Simulation summary

| Formula | Space group | System | Functional | Result |
|---|---|---|---|---|
| vanadium nickel telluride (VNi2Te3) | #11 | two-dimensional (2D) nanosheet, layer count 2 | r2SCAN+D3(BJ) | mean nearest-neighbour distance 2.489 Å; thickness between the outermost atoms 10.52 Å; mean interlayer d-spacing 6.800 Å |
| MgCdSSe(100) slab | #31 | slab thickness = 6.2 Å | HSE06 | mean nearest-neighbour distance 2.459 Å; height difference between the highest and lowest nuclei in the film 4.646 Å; smallest interatomic separation 2.367 Å |
| intermetallic Y4Ru3Ni(100) slab | #139 | slab thickness = 9.5 Å | r2SCAN | mean nearest-neighbour distance 2.806 Å; height difference between the highest and lowest nuclei in the film 7.283 Å; smallest interatomic separation 2.726 Å |
| magnesium iron germanide (MgFe6Ge6) | #191 | (10-11) surface, slab thickness = 3.8 Å | PBEsol | mean nearest-neighbour distance 2.347 Å; height difference between the highest and lowest nuclei in the film 4.372 Å; smallest interatomic separation 2.284 Å |
| hafnium nickel zinc nitride (Hf2NiZnN) | #129 | (100) surface, slab thickness = 6.8 Å | r2SCAN | mean nearest-neighbour distance 2.304 Å; height difference between the highest and lowest nuclei in the film 5.654 Å; smallest interatomic separation 2.065 Å |
| intermetallic Sr4Mg3Ag | - | (110) surface slab, thickness t ≈ 11 Å (ordered-cell indices), Eu substitution at the outermost Sr sites | PBEsol | mean nearest-neighbour distance 3.305 Å; thickness between the outermost atoms 8.584 Å; distance from a substituent to the closest unsubstituted atom of the slab 3.347 Å |
| intermetallic NiCu(001) slab | #12 | slab thickness = 11.5 Å | PBEsol | mean nearest-neighbour distance 2.412 Å; height difference between the highest and lowest nuclei in the film 10.84 Å; smallest interatomic separation 2.374 Å |
| intermetallic Sr4Ca3Au2(010) slab | #12 | slab thickness = 6.2 Å | r2SCAN | mean nearest-neighbour distance 3.144 Å; height difference between the highest and lowest nuclei in the film 5.915 Å; smallest interatomic separation 2.972 Å |